Calculated properties

Task: estimate the r²SCAN result for triclinic Tl₃Bi₂Mn₂Cl₁₃ (P1).
Answer: density 3.96 g/cm³, energy above competing phases 32 meV/atom and cohesive energy 3.01 eV/atom

Task: estimate the r²SCAN result for orthorhombic NaCrON (Pna2₁).
Answer: density 3.30 g/cm³, energy above competing phases 171 meV/atom, cohesive energy 4.30 eV/atom and states at Fermi level 0.15 per eV per atom

Q: What does r²SCAN give for Mn2FeReO6 (P21/c)?
A: The density is 7.15 g/cm³, the energy above competing phases is 101 meV/atom and the cohesive energy is 5.32 eV/atom.

Task: estimate the r²SCAN+U result for tetragonal BeFeF₄ (I4₁/amd).
Answer: density 3.74 g/cm³ and energy above competing phases 38 meV/atom

Q: What does r²SCAN give for tetragonal Zr₆Ta₃Mo₂C₉ (I4mm) (without spin polarization)?
A: The density is 9.02 g/cm³, the cohesive energy is 7.68 eV/atom and the states at Fermi level is 0.20 per eV per atom.

Task: estimate the r²SCAN result for cubic SrMn₂H₆ (Fd3̄m).
Answer: density 4.28 g/cm³, energy above competing phases 75 meV/atom, cohesive energy 2.72 eV/atom and states at Fermi level 0.29 per eV per atom

Task: estimate the r²SCAN result for orthorhombic tin (Pmma).
Answer: density 5.26 g/cm³, cohesive energy 3.18 eV/atom and states at Fermi level 0.017 per eV per atom
As measured, Sn (I41/amd) has a density of 7.2984 g/cm³ (293 K). As measured, Sn (tetragonal, I41/amd) has a cohesive energy of 3.14 eV per atom.

Task: estimate the r²SCAN result for VGa (P4/mmm) (no spin).
Answer: density 7.30 g/cm³, cohesive energy 4.01 eV/atom and states at Fermi level 0.69 per eV per atom

Q: What does r²SCAN give for orthorhombic BaIn (Cmcm)?
A: The density is 5.74 g/cm³, the energy above competing phases is -43 meV/atom, the cohesive energy is 2.80 eV/atom and the states at Fermi level is 0.27 per eV per atom.

Task: estimate the r²SCAN+rVV10 result for tetragonal BaCaTe₂ (P4/nmm).
Answer: density 4.73 g/cm³, energy above competing phases 61 meV/atom and cohesive energy 4.32 eV/atom

Task: estimate the r²SCAN+D4 result for triclinic VOICl₆ (P1̄).
Answer: density 2.80 g/cm³ and energy above competing phases 42 meV/atom

Q: What does r²SCAN give for monoclinic KMn₂FeS₄ (P2/c)?
A: The density is 2.67 g/cm³, the energy above competing phases is 19 meV/atom and the cohesive energy is 4.04 eV/atom.